Computed values

Calculations on Rh at the Ge position in zinc-blende Ge0.5Si0.5 (ordered model, charge q = 0, spin moment 1 μ_B per defect, n_def = 1×10²⁰ cm⁻³) with PBEsol (partly with r2SCAN force constants) + T-matrix and Boltzmann transport (remark: the same calculation in r2SCAN missed its lab check; leaves out scattering by the defect's spin or reorientation; rough, as its electronic state depends on the k-points; the real, disordered material conducts heat much less well) yield a phonon thermal conductivity at 300 K with mean free paths limited to 20 nm by boundary scattering of 6.93 W m-1 K-1, a phonon thermal conductivity at 300 K with mean free paths limited to 100 nm by boundary scattering of 13.2 W m-1 K-1 and a phonon thermal conductivity at 300 K with mean free paths limited to 1000 nm by boundary scattering of 20.0 W m-1 K-1.
Calculations on Cr on C's site in 4H-SiC [P63mc] (4H polytype, quasi-cubic (k) C site, neutral, 2 unpaired electrons, Cr relaxed off the site, like an interstitial beside a vacancy, 1e20 defects/cm³) with r2SCAN + T-matrix and Boltzmann transport (remark: this method missed its lab check; leaves out scattering by the defect's spin or reorientation) yield a 300 K lattice thermal conductivity k_⊥c of 167 W m-1 K-1 and a lattice thermal conductivity along the c axis at 300 K of 150 W m-1 K-1.
With HSE06 (partly with r2SCAN force constants) + T-matrix and Boltzmann transport, we obtain for Zr at the Mg position in periclase (MgO) (charge state +1, 1 unpaired electron, free-carrier scattering neglected, defect concentration 1 × 10²⁰ cm⁻³) (remark: the same calculation in r2SCAN missed its lab check on dopants that give free carriers; leaves out scattering by the defect's spin or reorientation) a phonon thermal conductivity at 300 K with the defect's mass mismatch but unchanged force constants of 45.4 W m-1 K-1.
With r2SCAN + T-matrix and Boltzmann transport, we obtain for Pb on Zn's site in ZnInGaO4 [R3m] (ordered model, charge +2, no free-carrier scattering, 1e20 defects/cm³, averaged over directions) (remark: this method missed its lab check on dopants that give free carriers; the real, disordered material conducts heat much less well) a phonon thermal conductivity at 300 K with the defect's mass mismatch but unchanged force constants of 17.8 W m-1 K-1.
Calculations on W at the Ge position in tetragonal GeO2 (q = +1, S = 1/2, no electron-phonon scattering, defect density 1e20 cm⁻³, orientational average) with PBEsol (partly with r2SCAN force constants) + T-matrix and Boltzmann transport (remark: the same calculation in r2SCAN missed its lab check on dopants that give free carriers; leaves out scattering by the defect's spin or reorientation) yield a phonon thermal conductivity at 300 K with the defect's mass mismatch but unchanged force constants of 35.0 W m-1 K-1.
Calculations on Rh on Zn's site in wurtzite ZnO [P63mc] (neutral, 3 unpaired electrons, averaged over directions) with HSE06 (partly with r2SCAN force constants) + T-matrix and Boltzmann transport (remark: the same calculation in r2SCAN missed its lab check; leaves out scattering by the defect's spin or reorientation) yield a 300 K lattice thermal conductivity at a defect density of 1E17 cm-3 of 54.1 W m-1 K-1, a phononic thermal conductivity at 300 K with 1 × 10¹⁸ defects per cubic centimeter of 53.6 W m-1 K-1, a κ_L at 300 K with 1 × 10¹⁹ defects/cm³ of 49.6 W m-1 K-1, a κ_L at 300 K with 1 × 10²⁰ defects/cm³ of 36.7 W m-1 K-1 and a lattice thermal conductivity at 300 K for a defect concentration of 1 × 10²¹ cm⁻³ of 18.5 W m-1 K-1.
Calculations on P at the Zn position in sphalerite ZnTe (defects of charge +1 at 1 × 10²⁰ cm⁻³, no scattering by free electrons or holes) with HSE06 (partly with r2SCAN force constants) + T-matrix and Boltzmann transport (remark: the same calculation in r2SCAN missed its lab check on dopants that give free carriers; from a small supercell, whose images affect the defect strongly) yield a phonon thermal conductivity at 300 K with the defect's mass mismatch but unchanged force constants of 17.2 W m-1 K-1.
With r2SCAN + T-matrix and Boltzmann transport, we obtain for a Fe interstitial in zinc-blende AlSb (1 × 10^20 defects per cm^3, each with charge +1 and 3 unpaired electrons, no phonon scattering by free carriers) (remark: this method missed its lab check on dopants that give free carriers; the defect's scattering is probably a little low; leaves out scattering by the defect's spin or reorientation) a LTC at 300 K with the defect modelled as massless and altering only the interatomic force constants of 40.1 W m-1 K-1.
Calculations on B at the Hf position in baddeleyite-type HfO2 (orientationally averaged, 1×10²⁰ cm⁻³ defects in the +3 charge state, B displaced on relaxation into an interstitial–vacancy-like pair, without phonon–carrier scattering) with HSE06 (partly with r2SCAN force constants) + T-matrix and Boltzmann transport (remark: the same calculation in r2SCAN missed its lab check on dopants that give free carriers; the defect's scattering is probably a little low; the host's anharmonic force constants fit less well than usual) yield a phonon thermal conductivity at 300 K with mean free paths limited to 20 nm by boundary scattering of 4.15 W m-1 K-1, a phonon thermal conductivity at 300 K with mean free paths limited to 100 nm by boundary scattering of 5.85 W m-1 K-1 and a phonon thermal conductivity at 300 K with mean free paths limited to 1000 nm by boundary scattering of 7.91 W m-1 K-1.
Calculations on Sr on In's site in zinc-blende InP [F-43m] (charge -1, no free-carrier scattering, 1e20 defects/cm³) with PBEsol (partly with r2SCAN force constants) + T-matrix and Boltzmann transport (remark: the same calculation in r2SCAN missed its lab check on dopants that give free carriers; the defect's scattering is probably a little low) yield a phonon thermal conductivity at 300 K with mean free paths limited to 20 nm by boundary scattering of 3.39 W m-1 K-1, a phonon thermal conductivity at 300 K with mean free paths limited to 100 nm by boundary scattering of 6.65 W m-1 K-1 and a phonon thermal conductivity at 300 K with mean free paths limited to 1000 nm by boundary scattering of 11.0 W m-1 K-1.
With PBEsol (partly with r2SCAN force constants) + T-matrix and Boltzmann transport, we obtain for a W interstitial in B1 N1 [F-43m] (charge q = 0, n_def = 1×10²⁰ cm⁻³) (remark: the same calculation in r2SCAN missed its lab check; from a small supercell, whose images affect the defect strongly) a phonon thermal conductivity at 300 K with mean free paths limited to 20 nm by boundary scattering of 43.0 W m-1 K-1, a phonon thermal conductivity at 300 K with mean free paths limited to 100 nm by boundary scattering of 76.0 W m-1 K-1 and a phonon thermal conductivity at 300 K with mean free paths limited to 1000 nm by boundary scattering of 100 W m-1 K-1.
Calculations on a Cl interstitial in wurtzite GaN (defects of charge +1 at 1 × 10²⁰ cm⁻³, no scattering by free electrons or holes) with PBEsol (partly with r2SCAN force constants) + T-matrix and Boltzmann transport (remark: the same calculation in r2SCAN missed its lab check on dopants that give free carriers; the defect's scattering is probably a little low) yield a 300 K lattice thermal conductivity k_⊥c of 73.5 W m-1 K-1 and a lattice thermal conductivity along the c axis at 300 K of 67.6 W m-1 K-1.
Calculations on Mn on In's site in zinc-blende InAs [F-43m] (charge -1, 5 unpaired electrons, no free-carrier scattering, 1e20 defects/cm³) with HSE06 (partly with r2SCAN force constants) + T-matrix and Boltzmann transport (remark: the same calculation in r2SCAN missed its lab check on dopants that give free carriers; the defect's scattering is probably a little low; leaves out scattering by the defect's spin or reorientation; the change in the bonds probably reaches beyond the atoms calculated) yield a phonon thermal conductivity at 300 K with mean free paths limited to 20 nm by boundary scattering of 3.13 W m-1 K-1, a phonon thermal conductivity at 300 K with mean free paths limited to 100 nm by boundary scattering of 6.72 W m-1 K-1 and a phonon thermal conductivity at 300 K with mean free paths limited to 1000 nm by boundary scattering of 13.5 W m-1 K-1.
With r2SCAN + T-matrix and Boltzmann transport, we obtain for Ba at the Ga position in beta-Ga2O3 (-1 charge state, tetrahedrally coordinated Ga site, defect density 1×10^20 cm^-3, without phonon-carrier scattering, cell with b < c < a) (remark: this method missed its lab check on dopants that give free carriers; the defect's scattering is probably a little low) a lattice thermal conductivity along the a axis at 300 K of 8.47 W m-1 K-1, a b-axis lattice thermal conductivity κ_lat at 300 K of 13.6 W m-1 K-1 and a κ_lat normal to the ab plane at 300 K of 10.8 W m-1 K-1.
Calculations on Mn at the Sn position in cassiterite (SnO2) (neutral defect with 3 unpaired electrons, concentration 1 × 10²⁰ cm⁻³) with r2SCAN + T-matrix and Boltzmann transport (remark: this method missed its lab check; leaves out scattering by the defect's spin or reorientation) yield a 300 K lattice thermal conductivity k_⊥c of 35.9 W m-1 K-1 and a lattice thermal conductivity along the c axis at 300 K of 50.7 W m-1 K-1.
With HSE06 (partly with r2SCAN force constants) + T-matrix and Boltzmann transport, we obtain for interstitial Pt in β-Si3N4 [P63/m] (neutral, 1e20 defects/cm³, averaged over directions) (remark: the same calculation in r2SCAN missed its lab check; may not be converged in the phonon mesh; the change in the bonds probably reaches beyond the atoms calculated; this method makes the pure crystal's conductivity far too high) a phonon thermal conductivity at 300 K with mean free paths limited to 20 nm by boundary scattering of 21.0 W m-1 K-1, a phonon thermal conductivity at 300 K with mean free paths limited to 100 nm by boundary scattering of 46.7 W m-1 K-1 and a phonon thermal conductivity at 300 K with mean free paths limited to 1000 nm by boundary scattering of 81.0 W m-1 K-1.